DFT results

- Ru<sub>2</sub>Gd (space group Fd-3m), keeping the GdFe<sub>2</sub> lattice: PBEsol+U DOS near E<sub>F</sub> (about ±0.2 eV) 0.995 states/eV per atom, maximum site-projected spin moment 6.903 Bohr magnetons
- RuAgLiH<sub>6</sub> (space group P-6m2): SCAN DOS near E<sub>F</sub> (about ±0.2 eV) 0.282 states/eV per atom
- Ir2RhAl3 (space group Cmmm), -1% biaxial strain in the (001) plane: PBEsol+SOC (remark: doubtful: the average over energy may be far from the value at the Fermi level itself, and can even change the other way) DOS near E<sub>F</sub> (about ±0.2 eV) 0.302 states/eV per atom
- B2 AlPd, applied [110]–[001] shear of +3.38%: LDA DOS near E<sub>F</sub> (about ±0.2 eV) 0.316 states/eV per atom, average v<sub>F</sub> 10.40 10⁵ m/s
- WHfSe<sub>2</sub>Te<sub>2</sub> (space group P-6m2), keeping the VWSe<sub>2</sub>Te<sub>2</sub> lattice: rVV10+SOC DOS near E<sub>F</sub> (about ±0.2 eV) 0.625 states/eV per atom
- MoW<sub>3</sub>C<sub>2</sub>Si<sub>2</sub> (space group P3m1): PBEsol+SOC DOS near E<sub>F</sub> (about ±0.2 eV) 0.539 states/eV per atom
- Zr<sub>3</sub>S<sub>4</sub>Te<sub>2</sub> (space group P3m1), -1% (0001) biaxial strain: LDA DOS near E<sub>F</sub> (about ±0.2 eV) 0.279 states/eV per atom
- AlCu<sub>5</sub> (space group Cmmm): PBEsol DOS near E<sub>F</sub> (about ±0.2 eV) 0.299 states/eV per atom, polycrystalline shear modulus in the Voigt-Reuss-Hill approximation 52.84 GPa, isotropic Young's modulus in the Voigt–Reuss–Hill (VRH) scheme 142.5 GPa, VRH Poisson's ratio 0.349, longitudinal acoustic velocity (polycrystalline average) 5.293 km s⁻¹, polycrystalline transverse sound velocity 2.551 km s⁻¹
- InCu<sub>4</sub>Sc (space group F-43m), +0.8% uniaxial deformation along [001]: HSE06 DOS near E<sub>F</sub> (about ±0.2 eV) 0.071 states/eV per atom, elastic strain energy 0.357 meV per atom, σ<sub>uniaxial</sub> (tensile > 0) 1.018 GPa
- MgSr<sub>5</sub> (space group P4/mmm): MS1 DOS near E<sub>F</sub> (about ±0.2 eV) 1.129 states/eV per atom
- PbSi<sub>3</sub> (space group C2/m), keeping the GeSi<sub>3</sub> lattice: r2SCAN+rVV10 DOS near E<sub>F</sub> (about ±0.2 eV) 0.129 states/eV per atom
- RuNiSrGe<sub>2</sub> (space group I-4m2), -1.5% (001) biaxial strain: r2SCAN+rVV10 DOS near E<sub>F</sub> (about ±0.2 eV) 0.299 states/eV per atom, elastic strain energy 4.436 meV per atom, average in-plane stress (tensile positive) -2.680 GPa